First-principles data

Nb1 Pt5 V4 (space group P4/mmm, #123) by r²SCAN → density of states within about 0.4 eV of the Fermi level 0.731 states/eV per atom
Au4 Ti3 Zr1 (space group P4mm, #99), neutral zirconium monovacancy, 32-atom simulation cell by HSE → density of states within about 0.4 eV of the Fermi level 0.518 states/eV per atom
Sc2Pt4ZnSi3 (space group P-4m2) by r2SCAN+SOC → density of states within about 0.4 eV of the Fermi level 0.512 states/eV per atom
Y3SnTe2 (space group C2/c), I substituting for Te (site 2 of 2), 1 in 12 by HSE → density of states within about 0.4 eV of the Fermi level 0.303 states/eV per atom
Cd3 Cu2 Pt1 Y3 (space group P-62m, #189) by MS-B86bl → density of states within about 0.4 eV of the Fermi level 0.760 states/eV per atom
Au5Ag2Zn5 (space group C2/m) by HSE → density of states within about 0.4 eV of the Fermi level 0.249 states/eV per atom
aluminium (space group I4/mmm, #139), substitutional beryllium, 1/36 substitution by HISS → density of states within about 0.4 eV of the Fermi level 0.298 states/eV per atom
Cr1 Ni3 (space group P4/mmm, #123), platinum-on-nickel substitution (next to 12 Ni), 1/27 substitution by HISS → density of states within about 0.4 eV of the Fermi level 0.698 states/eV per atom
Ti2TaRuAl4 (space group Pmm2), Mo substituting for Ta, 1 in 4 by HSE → density of states within about 0.4 eV of the Fermi level 0.467 states/eV per atom
C1 Ge2 Si3 (space group Cm, #8), neutral silicon monovacancy (site 2 of 3), 36-atom simulation cell by HSE03 → density of states within about 0.4 eV of the Fermi level 0.081 states/eV per atom
Au1 Ru2 Y3 (space group P4/mmm, #123), copper-on-gold substitution, 1/4 substitution by r2SCAN+SOC → density of states within about 0.4 eV of the Fermi level 0.490 states/eV per atom
Ag1 Ba8 Rh3 (space group R-3m, #166), neutral barium self-interstitial, 24-atom simulation cell by rev-vdW-DF2 → density of states within about 0.4 eV of the Fermi level 0.702 states/eV per atom